Simulation summary

* triclinic Bi3 Pd1 Pt3 Sb5 [No. 1]: PBE heat of formation -0.35 eV/atom
* monoclinic Al1 La1 Lu5 O12 Sc1 [No. 8]: PBEsol heat of formation -3.49 eV/atom
* Ge2NBr [Pmn21]: rev-vdW-DF2 heat of formation -0.19 eV/atom
* orthorhombic ordered Hf0.75Zr0.25 [No. 25]: PBEsol heat of formation 0.00 eV/atom